According to rSCAN, Mo substituting for W in NbWS2Se2 (P3m1) (1 in 4) has a density of states within about 0.4 eV of the Fermi level of 0.371 states/eV per atom.
According to DFT-PBEsol, the (11-20) surface of Hg2Zn3S4Se (R3m) (5.9 Å film) has an ionization energy of 5.96 eV.
At the DFT-PBEsol level, the neutral Re vacancy (V$_\text{Re}$) in rhombohedral Re-Ru compound ReRu (R$\bar{3}$m) (32-atom cell) shows a mean outward shift of the defect site's first shell of neighbours of -0.051 Å and a largest shift of a host atom of 0.058 Å.
At the DFT (LDA) level, a sheet of As (Cmce) (2 layers) (remark: doubtful) shows a density of states within about 0.2 eV of the Fermi level of 0.049 states/eV per atom.